Calculations on a neutral S atom on C's site in H-terminated diamond(111) (surface cell area 0.88 nm²) with RPBE//r2SCAN+rVV10 (remark: r2SCAN+rVV10 missed its lab check; a carrier lies partly on the slab's underside; its electronic state is in doubt; the dopant has lost some of that site's bonds) yield an E$_{seg}$(8→3) (negative = favourable) of -2.07 eV.